First-principles data

* CoAgCu3 (space group R3m), (0001) in-plane biaxial strain of -1%: BEEF-vdW total magnetic moment per atom 0.33 μ_B/atom
* K2PbSnGeS4 (space group Cm): r2SCAN density 4.131 g cm⁻³, average distance from each atom to its closest neighbor 2.677 angstrom, lattice constant a 16.98 angstrom, unit cell dimension b 3.953 angstrom, lattice parameter c 8.269 angstrom, β (conventional cell) 118.8 degrees
* Li3NbO4 (space group C2/m): optPBE-vdW formation energy per atom -2.61 eV atom⁻¹
* Y2Pd6Al (space group C2/m): LDA electronic DOS in a window of about ±0.2 eV centered on the Fermi energy 0.340 states/eV per atom
* Cs2KMoF6 (space group Fm-3m): PBEsol+SOC maximum site-projected spin moment 2.506 μ_B, largest single-atom μ_orb (magnitude) 0.076 μ_B
* Sn3Ge3Cl16 (space group P1): r²SCAN+rVV10 calculated VBM–CBM gap 1.89 eV
* MgLa2O4 (space group Cmce), in the MgIn2O4 lattice: LAK electron effective mass m* 0.75 m_e
* TaPb2 (space group Fddd), +2% uniaxial strain along [010]: PBEsol electronic DOS in a window of about ±0.4 eV centered on the Fermi energy 0.546 states/eV per atom, elastic strain energy 3.794 meV per atom, uniaxial stress (+ tensile, − compressive) 2.378 GPa
* Sb2Te2Se (space group Immm): MACE-MPA-0 (machine-learned potential) formation energy per atom -0.13 eV atom⁻¹
* tetragonal SrSnO3 (space group I4/mcm), under biaxial strain of +3% in the (001) plane, other dimensions fixed: HSE06 average distance from each atom to its closest neighbor 2.194 angstrom, minimum distance from O to its nearest neighbors 2.054 angstrom, longest O bond length in the first coordination shell 2.101 angstrom
* KYbBr3 (space group Pm-3m), +1.5% biaxial strain in the (111) plane: HSE06 (remark: doubtful: two programs disagree under PBEsol; 4f levels left out) calculated VBM–CBM gap 5.03 eV
* Ca3SnF2 (space group Cmcm), under 1 GPa pressure: HSE06 lattice constant a 8.961 angstrom, unit cell dimension b 11.55 angstrom, lattice parameter c 5.256 angstrom, density 3.380 g cm⁻³, average distance from each atom to its closest neighbor 2.453 angstrom, minimum distance from Sn to its nearest neighbors 3.317 angstrom